DFT results

Compound; Symmetry; Functional; Remark; Energy of mixing from Zn5S2SeTe2 and Mg5S2SeTe2 in the Cm structure [meV/atom]
monoclinic Mg4ZnS2SeTe2; Cm; HSE06; doubtful: it includes the strain energy of another functional's geometry; 22.33